DFT (r2SCAN) run on interstitial Ru in amorphous Y2O3, charge state q = +1, lowest-energy site per supercell, averaged over supercells (remark: this method missed its lab check; a learned potential made the glass) finished: shortest interatomic distance from Ru = 2.02 Å
DFT (r2SCAN) run on interstitial Ru in amorphous SrTiO3, charge state q = +3, lowest-energy site per supercell, averaged over supercells (remark: this method missed its lab check; a learned potential made the glass) finished: shortest interatomic distance from Ru = 1.94 Å
DFT (r2SCAN) run on Zr (P63/mmc), Ru_Zr at the (0001) I2 stacking fault finished: d_NN(Ru), site closest to fault plane = 2.656 Å, d_NN(Ru) far from the fault = 2.634 Å, relaxation volume at a bulk-like site far from the fault plane = -10.1 Å³
DFT (r2SCAN) run on interstitial Ru in amorphous MgAl2O4, charge state q = +3, lowest-energy site per supercell, averaged over supercells (remark: this method missed its lab check; a learned potential made the glass) finished: shortest interatomic distance from Ru = 1.97 Å